LAK on r²SCAN geometries run on In-Ga-Zn oxide (amorphous, 2:3:1 metal atomic ratio), O atom (bonded to 1 In and 2 Ga; 1.75 Å from the defect) at interstitial H (charge -1; as a hydroxyl; nearest metals Ga at 2.3 Å, Ga at 2.3 Å, Ga at 2.7 Å, In at 2.8 Å and In at 2.9 Å) (remark: such values missed their lab check; a learned potential made the glass; metals trap two of the electrons, and in HSE06 such forms are almost never as stable as charge +1) finished: quadrupole coupling C_Q of ¹⁷O = -4.38 MHz
LAK on r²SCAN geometries run on a-Ga-Zn-O (cation ratio Ga:Zn = 1:5), O atom (bonded to 2 Ga and 2 Zn; to 2 Ga and 1 Zn without the defect; 2.35 Å from the defect) at an O vacancy (charge 0; the missing O was bonded to 1 Ga and 3 Zn; nearest metals Zn at 1.6 Å, Ga at 1.6 Å, Zn at 2.4 Å, Zn at 2.4 Å and Ga at 3.2 Å) (remark: such values missed their lab check; a learned potential made the glass) finished: quadrupole coupling C_Q of ¹⁷O = -3.20 MHz